Computed values

compound, symmetry, system, functional, remark, result
borosilicate glass with 4 B per 15 Si and one extra La atom, -, "charge state +1, averaged over cells", r2SCAN meta-GGA, the glass is a bond-switching model; an electronic state is unsure, "atoms-in-molecules charge of La at the migration TS 1.70 e; total magnetisation at the diffusion saddle point 1 μ_B; d_min(La–X), X = any atom, migration saddle point 2.24 Å; host strain energy at the saddle point of the hop 5.41 eV"
amorphous In-Ga-Zn-O (In:Ga:Zn = 1:4:1), -, "O atom (bonded to 2 Ga and 1 Zn at 1.83 to 1.99 Å), defect-free, melt-quenched sample 3", HSE06 on r2SCAN geometries, such values missed their lab check; a learned potential made the glass, oxygen-17 quadrupolar coupling C_Q 6.02 MHz
iridium dioxide, P42/mnm, "vacancy-mediated magnesium diffusion, on the Ir sublattice, in a pair with one Ir vacancy", RPBE on r2SCAN geometries, not checked against measurements; a structure wasn't relaxed in its final electronic state; activation energies built on it missed their lab check, "migration energy along [1-10] 4.41 eV; upper bound on the 3D migration barrier 4.49 eV; peak energy of the highest impurity–vacancy exchange step, measured from the most strongly bound impurity–vacancy pair 2.84 eV"
a free-standing (001) film of 6 cation layers cut from monoclinic (P21/c) HfO2, -, "2×1 cell, bare, doped with 2 Sc for Hf and 1 O vacancy per 53 Å² cell, dopants in the second cation layer", one-shot HSE06 on r2SCAN+rVV10 orbitals and geometries, the same calculation in r2SCAN+rVV10 missed its lab check, E_seg relative to the middle of the film (negative means favorable) -0.105 eV per Sc
monoclinic ZrO2, P21/c, "F on O's site next to Ti on Zr's site, charge -1, spin 1, on the O site with 3 Zr at a mean 2.09 Å, about C1 symmetry, nucleus: Ti with 6 O at 2.14 to 2.29 Å and 1 F at 2.20 Å, part of the defect and with the most spin", DD-PBE0 on HSE06 geometries, "transition-metal guests' couplings missed their lab check; the orbital term is left out, and may be large", ⁴⁷Ti anisotropic hyperfine coupling b (A∥ = a + 2b) -2.54 MHz
amorphous In-Ga oxide (In:Ga = 1:1), -, "O atom (bonded to 1 In and 2 Ga at 1.83 to 2.11 Å), defect-free, quenched sample 5", r2SCAN meta-GGA, such values missed their lab check; a learned potential made the glass, oxygen-17 quadrupolar coupling C_Q 5.02 MHz; ηQ 0.25
zinc-blende boron nitride, -, Pd(B), HSE06 hybrid DFT, -, emission FWHM at 300 K for hole capture in charge state -1 0.57 eV
gas-phase ligand exchange between IrHF5 and SiH4 to form IrH2F4 and SiH3F, -, -, ωB97X-D3(BJ), -, reacting Ir-F bond length in reactant 1 1.91 Å; MBO of the reacting Ir–F bond in reactant 1 0.77; Hirshfeld charge q_Ir in reactant 1 0.77 e; R_Si–H (reacting bond in reactant 2) 1.48 Å; Mayer bond order (MBO) of the reactive Si–H bond in the second reactant 0.96; Hirshfeld charge of the silicon atom in the second reactant 0.29 e
aqueous species Ce(C3H6NO2)(H2O)7²⁺, -, "capped square antiprismatic, doublet, ligand bound by 1 amine N and 1 carboxyl O; ligand, in any protonation state: L-alaninate", ωB97M-V/SMD//B3LYP-D4 with no outer waters, -, IAO charge on Ce 1.43 e; intrinsic atomic orbital charge on the L-alaninate ligand -0.52 e; mean q_IAO per H₂O ligand 0.16 e; most positive H atomic charge (IAO) 0.428 e; spin density condensed to the cerium atom 1.01
niobium mononitride, P-6m2, Mn(i), r2SCAN meta-GGA, -, Bader charge on Mn 0.02 e; Mn magnetic moment 0 μ_B; relaxation volume 15.3 Å³; minimum Mn-N distance 1.75 Å
amorphous GaZnO_x (Ga/Zn = 1/2), -, "O atom (neighbours Ga at 1.83 Å (which has 4 O), Ga at 1.89 Å (4 O), Zn at 1.93 Å (4 O)), quenched structure 3, no defects, broadening of 1 eV, energy axis shifted so the ZnO peak matches experiment", r2SCAN with half a core hole, such values missed their lab check; a learned potential made the glass, O K-edge onset energy (σ = 0.25 Mb) 532.49 eV; spectral centroid Ec of the oxygen K-edge absorption in the range 528 to 548 eV 539.30 eV; O K-edge XAS peak position (1st of 4 peaks) 535.0 eV; O K-edge photoabsorption peak location (no. 2 of 4) 537.0 eV; energy position of peak 3 of 4 in the O K-edge absorption spectrum 542.7 eV; O K-edge XAS peak position (4th of 4 peaks) 545.0 eV
CH3CH2I adsorbate on Ir(111) precovered with acetylacetonate (acac) at an areal density of 3.1 nm⁻², -, "1.61 nm² cell, acac: acetylacetonate", optB88-vdW//rev-vdW-DF2, the same calculation in rev-vdW-DF2 missed its lab check on clean surfaces; the layer has a lower arrangement that the search missed; the search may have missed a lower arrangement of the layer, "surface binding energy of the adsorbate, Eb (negative if bound) -0.51 eV"
clean (10-10) surface of wurtzite ZnO, -, "C atom (in C3H9Si; bonded to 3 H and Si; C-Si 1.86 Å; one of 2 alike) of reacted SiMe3Cl (split into C3H9Si (on O) and Cl (on Zn)), coverage 0.75 × 10¹⁴ cm⁻²", r2SCAN ΔSCF on r2SCAN+rVV10 geometries, "its lab check passed, but had no case like this; other products may be lower", "C 1s BE (vs. E_vac of the adsorbate-free surface, one-point calibration to experiment) 289.12 eV"
"the aqueous conversion of [Sn(CH2N5)(OH)(H2O)2] (distorted seesaw, singlet, ligand bound by 1 ring N) to [Sn(CH2N5)(OH)(H2O)] (trigonal pyramidal, singlet, ligand bound by 1 ring N)", -, "balanced by liquid water; ligand, in any protonation state: 5-aminotetrazolate", LC-ωPBE-D3(BJ)/SMD//B3LYP-D4 with no outer waters, not checked against measurements, standard ΔG at 25 °C -6.3 kJ/mol
lone Au ad-atom on Rh(110), -, -, transition-state theory on PBEsol, the same calculation in r2SCAN+rVV10 missed its lab check on barriers, hopping rate per path in the second easiest direction at 25 °C 4.9e-08 s⁻¹; hopping rate per path in the second easiest direction at 100 °C 0.00044 s⁻¹; hopping rate per path in the second easiest direction at 250 °C 14 s⁻¹; hopping rate per path in the second easiest direction at 400 °C 4500 s⁻¹
gallium(III) arsenide, -, "Si(Ga)-H(i) pair, lowest formation energy configuration for each q", r2SCAN meta-GGA, -, "minimum principal component of the elastic dipole tensor for q = 0 (positive = expansive) -1.1 eV; intermediate eigenvalue of the elastic dipole tensor in charge state 0 (positive for lattice expansion) 0.1 eV; highest principal component of the elastic dipole tensor, P_max (charge state 0, positive for expansion of the host) 0.1 eV"